Simulation summary

HSE06 ΔSCF on r²SCAN+rVV10 geometries gives an O atom (in CH3O3S; bonded to S, and to Hf of the surface; one of 2 alike) of the adsorbed product of the step OH* + MeSO3H → O3SMe* + H2O on hydroxylated (-111) face of monoclinic-phase HfO2 bearing 2.3 terminal and 2.3 bridging OH groups per square nanometer (coverage 0.76 per nm²) (remark: not checked against measurements; the product may have lower forms) an O 1s binding energy shift relative to O bonded to S in gas-phase methanesulfonic acid of -0.93 eV. r²SCAN+rVV10 predicts that the etch step (*Ge)2GeBr2 + HBr(g) → (*Ge)GeBr3 + *GeH (HBr breaking the Ge-Ge back bond; once the site has reacted with 1 Br2) on Ge(100)-2×1 with the dangling bond of every dimer atom saturated by one Br (1.28 nm² cell) (remark: not checked against measurements; includes the strain of a crowded layer; one ligand starts as a bridge to another atom) has an adsorption energy E_ads before reaction (negative = exothermic) of -0.19 eV and a product energy relative to the separated reactants at the best site found of 0.67 eV. DD-r²SCAN predicts that Li on Ga's site next to Li on Ga's site in beta-Ga2O3 in C2/m (in its lowest form at each charge) (remark: the pair may not be bound; its two charges lie on unlike sites or axes; not checked against measurements) has a transition level ε(-3/-1) measured from the VBM of 2.69 eV, a dε(-1/-3)/dP, referenced to the VBM of -3 meV/GPa and a pressure coefficient of the (-1/-3) transition level relative to the conduction band, as depth below the CBM of 48 meV/GPa. HSE06 on r²SCAN geometries predicts that an O atom (bonded to 1 In, 2 Ga and 1 Zn at 1.85 to 2.33 Å) in amorphous multicomponent oxide with In, Ga and Zn cations in a mole ratio of 2:2:1 (defect-free, quenched sample 1) (remark: such values missed their lab check; a learned potential made the glass) has a nuclear quadrupole coupling constant C_Q of ¹⁷O of 3.92 MHz. ωB97X-D3(BJ) predicts that gaseous GaI2 (name: gallium diiodide) has a zero-point energy of 0.035 eV. optB88-vdW//rev-vdW-DF2 predicts that NbCp(CO)3 adsorbed on Si-terminated NbSi2(10-12) (remark: the same calculation in rev-vdW-DF2 missed its lab check; the surface itself rearranges) has a formation energy referenced to solid Nb and gas-phase CH4, H2O and H2 of 8.26 eV. r²SCAN + T-matrix and Boltzmann transport predicts that the N_{Si} defect in Si (elemental silicon) (neutral, 1 unpaired electron, N relaxed off the site, 1e20 defects/cm³) (remark: this method missed its lab check; leaves out scattering by the defect's spin or reorientation) has a phonon thermal conductivity k_ph at 300 K for a Casimir length of 20 nm of 13.0 W m⁻¹ K⁻¹, a phonon thermal conductivity k_ph at 300 K for a Casimir length of 100 nm of 24.9 W m⁻¹ K⁻¹ and a phonon thermal conductivity k_ph at 300 K for a Casimir length of 1000 nm of 42.8 W m⁻¹ K⁻¹. B2GP-PLYP-D3(BJ)//ωB97X-D3(BJ) gives dissociative electron ionisation of an isolated PClBr2 molecule into PBr2⁺, atomic chlorine and 2 outgoing electrons (remark: not checked against measurements) a 0 K thermochemical threshold energy of 11.53 eV. HSE06 ΔSCF on r²SCAN geometries gives a Ga atom (neighbours O at 1.83, 1.87, 1.88 and 1.92 Å; nearest metal Zn at 2.89 Å; 2.22 Å from the defect) at an O vacancy (charge +2; the missing O was bonded to 2 In and 2 Ga; nearest metals Ga at 2.2 Å, In at 2.3 Å, Ga at 2.3 Å, In at 2.7 Å and Zn at 3.0 Å) in amorphous InGaZnO4 (remark: not checked against measurements; a learned potential made the glass; includes a lasting rearrangement of the glass; without the cell's charged background, about 0.2 eV higher per unit of positive charge) a Ga 2p core-level shift (CLS) from the mean Ga binding energy in the pristine film of 0.92 eV. optB88-vdW//r²SCAN+rVV10 predicts that the reaction O-H* + MoO2Cl2 → O-MoOCl2(OH)* on TiN(111) terminated by a full O overlayer where the next N plane would sit, with one H per three O (0.93 nm² cell) (remark: r2SCAN+rVV10 missed its lab check on barriers) has a transition-state energy referenced to the reactants at infinite separation of -1.06 eV. HSE06-D3(BJ)//r²SCAN+rVV10 predicts that the etch step (*O)SiF3 + CH2F2(g) → *OCH2F + SiF4(g) (CH2F2 breaking the last Si-O back bond; once the site has reacted with 2 HF) on α-cristobalite SiO2(101) at a single-silanol coverage of 4.9 groups/nm² (1.63 nm² cell) (remark: r2SCAN+rVV10 missed its lab check on barriers) has an E_a (from the adsorbed state) of 2.73 eV, a ΔE‡ measured from the separated reactants of 2.39 eV and a backward activation energy E_a,b (adsorbed products as reference) of 2.77 eV. r²SCAN+rVV10 predicts that non-polar orthorhombic HfO2 (space group Pbcn) doped with 6.25 cat.% Si (clamped to the polar phase's (001) plane at -2% biaxial strain, in its own lowest orientation, one quasi-random Hf30Si2O64 cell) has a mean Si charge state from Bader partitioning, positive for electron loss of 3.31 e, a mean Hf charge state from Bader partitioning, positive for electron loss of 2.74 e and a mean O charge state from Bader partitioning, positive for electron loss of -1.39 e. B2GP-PLYP-D3(BJ)//ωB97X-D3(BJ) predicts that gaseous Mo(NtBu)2(OH)2 (name: bis(tert-butylimido)dihydroxomolybdenum) (remark: not checked against measurements) has an adiabatic EA of 0.44 eV and a vertical photodetachment energy of the anion of 1.48 eV. ωB97M-V//ωB97X-D3(BJ) gives the product complex of the gas-phase reaction Hf(N(CH3)2)3Cp + HOSiH2OSiH2OH → Hf(OSiH2OSiH2OH)(N(CH3)2)2Cp + HN(CH3)2 (singlet; second reactant: a molecular model of a pair of neighbouring silanols; surface modeled: silica) (remark: not checked against measurements) a ΔH(298 K) relative to separated reactants of -183.5 kJ mol⁻¹. RPBE//rev-vdW-DF2 gives an adlayer of CH3CH(CH3)O on Si-terminated C49-TiSi2(021) (axes a < c < b) (1.36 nm² cell) (remark: not checked against measurements) an average formation energy ΔE_form per adsorbed species at 0.7 adsorbates/nm², with gaseous CH4, H2O and H2 as references of 1.82 eV, an average formation energy ΔE_form per adsorbed species at 1.5 adsorbates/nm², with gaseous CH4, H2O and H2 as references of 1.85 eV, an average formation energy ΔE_form per adsorbed species at 2.2 adsorbates/nm², with gaseous CH4, H2O and H2 as references of 1.93 eV, an average formation energy ΔE_form per adsorbed species at 2.9 adsorbates/nm², with gaseous CH4, H2O and H2 as references of 2.16 eV, an average formation energy ΔE_form per adsorbed species at 3.7 adsorbates/nm², with gaseous CH4, H2O and H2 as references of 2.23 eV and an average formation energy ΔE_form per adsorbed species at 4.4 adsorbates/nm², with gaseous CH4, H2O and H2 as references of 2.37 eV. harmonic transition-state theory on rev-vdW-DF2 gives CHCCCHCHC(a) → CCHCHCCC(a) + H(a) on IrAl(110)-Al/Ir (remark: this method missed its lab check on barriers) a lg(k_fwd/s⁻¹) at 200 °C of 4.8, a lg(k_fwd/s⁻¹) at 300 °C of 6.3, a lg(k_fwd/s⁻¹) at 400 °C of 7.4 and a log10 of the backward rate constant in site⁻¹ s⁻¹ at 300 °C and unit coverages of 4.1. r²SCAN ΔSCF gives an In atom (neighbours O at 2.12, 2.30, 2.30, 2.35 and 2.35 Å; H at 1.74 Å; nearest metal In at 3.01 Å; 1.74 Å from the defect) at interstitial H (charge -1; as H on metal; nearest metals In at 1.7 Å, In at 2.1 Å, In at 3.1 Å, In at 3.5 Å and Ga at 4.0 Å) in amorphous multicomponent oxide with In, Ga and Zn cations in a mole ratio of 3:1:1 (remark: not checked against measurements; a learned potential made the glass; usually not the lowest form at this charge; includes a lasting rearrangement of the glass; without the cell's charged background, about 0.2 eV higher per unit of positive charge) an In 3d core-level shift (CLS) from the mean In binding energy in the pristine film of 0.03 eV. DD-PBE0 on HSE06 geometries predicts that the O_{i} defect in C-type yttrium(III) oxide (charge -1, spin 1/2, about C1 symmetry) (remark: this charge is never the stable one) has a sum of O atomic spin populations of 1.01 electrons and a sum of Y atomic spin populations of -0.01 electrons. binary-encounter-Bethe (BEB) theory on Hartree-Fock orbitals with an ωB97M-V threshold predicts that gaseous SiHMe3 (name: trimethylsilane) (remark: not checked against measurements) has a Maxwellian-averaged ionization rate coefficient at an electron temperature of 2 eV of 2.3e-16 m³/s, a Maxwellian-averaged ionization rate coefficient at an electron temperature of 3 eV of 2.1e-15 m³/s, a Maxwellian-averaged ionization rate coefficient at an electron temperature of 5 eV of 1.6e-14 m³/s and a Maxwellian-averaged ionization rate coefficient at an electron temperature of 10 eV of 8.6e-14 m³/s. transition-state theory on optB88-vdW//r²SCAN+rVV10 gives the reaction [C6H5N]H* + AlEt3 → [C6H5N]AlEt2* + C2H6 (AlEt3 = triethylaluminium) at a full inhibitor layer of aniline (bound by aniline → C6H6N* + ½ H2; 1.9 per nm²) on clean Ru(0001) surface (1.57 nm² cell, gas at 10 Pa) (remark: not checked against measurements; a higher saddle may lie on the way; with estimated vibrations) a common logarithm of the forward reaction rate coefficient (per second, from the adsorbed state) at 250 °C of 2.5. PBEsol (partly with r²SCAN force constants) + T-matrix and Boltzmann transport gives the Zr_{Zn} defect in ZnO (zinc monoxide) (charge +2, no free-carrier scattering, 1e20 defects/cm³) (remark: the same calculation in r2SCAN missed its lab check on dopants that give free carriers; the defect's scattering is probably a little low; the change in the bonds probably reaches beyond the atoms calculated) an average inverse phonon lifetime due to defects at 1.5 THz of 64 ns⁻¹, an average inverse phonon lifetime due to defects at 2 THz of 38 ns⁻¹, an average inverse phonon lifetime due to defects at 3 THz of 41 ns⁻¹ and an average inverse phonon lifetime due to defects at 4 THz of 31 ns⁻¹. PBE0-D3(BJ)//ωB97X-D3(BJ) gives the homogeneous gas reaction CoCl2 + CH3 → CoCl + CH3Cl (abstraction route) (remark: the same calculation in ωB97M-V missed its lab check on transition metals' reaction enthalpies) a ΔH_rxn at 298 K of 50.0 kJ mol⁻¹. rev-vdW-DF2 predicts that a supported Ir_3 cluster on a single layer of WS2 (unreacted with the surface) (remark: the same calculation in r2SCAN+rVV10 missed its lab check) has an energy of the heaped or upright form less the flat-lying form of -0.57 eV. HSE06 ΔSCF on r²SCAN+rVV10 geometries predicts that an S atom (bonded to H and C, and to Al of the surface) of intact adsorbed MeSH on amorphous Al2O3 bearing 7.2 OH groups per square nanometer (coverage 0.90 per nm²) (remark: its lab check passed, but had no case like this; one small patch, and a learned potential made the glass; the surface is metastable, as it has a lower form) has a S 2p3/2 BE (vs. E_vac of the adsorbate-free surface, one-point calibration to experiment) of 169.67 eV. r²SCAN predicts that polar orthorhombic (Pca21) Hf0.5Zr0.5O2 with Sc on 12.5% of the cation sites and Nb on 12.5% of the cation sites (stress-free, one quasi-random Hf12Zr12Sc4Nb4O64 cell, single domain, axis 1 the long one and 3 along the polarization as counted from fluorite) (remark: not checked against measurements) has an elastic stiffness constant C44 of 87 GPa, an elastic stiffness constant C55 of 80 GPa and an elastic stiffness constant C66 of 121 GPa. harmonic transition-state theory on RPBE//rev-vdW-DF2 predicts that the elementary step CHNH* + * → CNH* + H* on RuAl(100) with Al termination has a lg(k_fwd/s⁻¹) at 200 °C of 0.8, a lg(k_fwd/s⁻¹) at 300 °C of 2.8, a lg(k_fwd/s⁻¹) at 400 °C of 4.3 and a log10 of the backward rate constant in site⁻¹ s⁻¹ at 300 °C and unit coverages of 9.3. ωB97M-V/C-PCM//B3LYP-D4 predicts that aqueous-phase oxidation by the HO2⁻ anion of the Ge–H bond in SiGe modeled as a Ge(SiH3)2(OH)–H cluster (3 further explicit waters, etchant at 1 mol/L, multistep oxidation) (remark: this method missed its lab check; probably too high, as this functional overestimates saddles with a long O-O bond; ωB97M-V's barriers for Ge and SiGe are far above those from measured etch rates) has a ΔG‡(25 °C, largest rise from reactants or any earlier minimum) of 113.8 kJ mol⁻¹ and a log10 of the Eyring rate constant per bond (s⁻¹) at 25 °C and 1 M etchant of -7.1. transition-state theory on r²SCAN+rVV10 (no better than guessing on published processes) gives the initial uptake of tricarbonyl(trimethylenemethane)ruthenium after the inhibitor benzenethiol (100 Pa; a layer with a one-molecule gap in each cell wherever it stays) on bare Ru(0001) versus methylated amorphous SiO2 (SiOCH model) with 2.8 Si-CH3 per nm² and 1.4 OH per nm² (precursor at 10 Pa) (remark: this method missed its lab check on sticking probabilities; first steps on ideal surfaces, not a film's selectivity; one patch of a glass that a learned potential made; the slab may have a lower form; this approach missed its lab check on selectivity; uptake on Ru(0001) may be too high; uptake on SiOCH may be too low) a lg of the substrate-to-substrate uptake rate ratio, Ru(0001) divided by SiOCH, T = 150 °C of 11.0. transition-state theory with Eckart tunneling on ωB97M-V//ωB97X-D3(BJ) predicts that the gas-phase reaction MoCl5 + SiH(OSiH3)3 → Mo(Si(OSiH3)3)Cl4 + HCl (second reactant: a molecular model of a hydride; surface modeled: silica) (remark: not checked against measurements; another of the model's groups binds in the highest saddle, which may lie too low) has a log10 of the high-pressure-limit rate constant (cm³ molecule⁻¹ s⁻¹) at 100 °C of -24.9, a log10 of the high-pressure-limit rate constant (cm³ molecule⁻¹ s⁻¹) at 200 °C of -23.1, a log10 of the high-pressure-limit rate constant (cm³ molecule⁻¹ s⁻¹) at 300 °C of -21.8 and a log10 of the high-pressure-limit rate constant (cm³ molecule⁻¹ s⁻¹) at 400 °C of -20.9. r²SCAN + Boltzmann transport with a constant mean free path predicts that TaPtTe5 in #63 (r2SCAN structure, axes a < b < c) (remark: this method missed its lab check; without dispersion, so weakly bound layers or chains may lie too far apart; so anisotropic that a polycrystal's value can lie far from the mean; numerically unsure, as it hardly conducts in one direction) has an ordinary Hall coefficient for B ∥ a and ω_cτ ≪ 1 at 295 K (R_H < 0 for electrons) of 49.8 ×10⁻¹⁰ m³/C, an ordinary low-field Hall coefficient R_H for B ∥ b at 295 K (negative for electrons) of 7.55 ×10⁻¹⁰ m³/C, an initial slope dρ_H/dB of the ordinary Hall resistivity at 295 K for B ∥ c (negative if electron-like) of 11.8 ×10⁻¹⁰ m³/C and a directionally averaged low-field Hall coefficient R_0 at T = 295 K of 23.1 ×10⁻¹⁰ m³/C. RPBE-D3//r²SCAN+rVV10 predicts that aniline adsorbed on a free sheet of graphene (coverage 0.77 per nm², intact) has an adsorption energy, negative when adsorption is favourable of -0.51 eV. HISS + transition-state theory with a kT/h prefactor predicts that host O atom near the interface of a-SiO2 on a-InGaZnO4 (model 2) (3.4 Å into the amorphous InGaZnO4 from interface 2, total charge +1, reaction: O-H → H on another O, sought towards the channel's middle) (remark: one path at one site in one model; an end point may not be fully relaxed; not checked against measurements) has a log10 of the ZPE-corrected forward rate constant in s⁻¹ at 125 °C of 7.8 and a log10 of the ZPE-corrected forward rate constant in s⁻¹ at 400 °C of 10.1.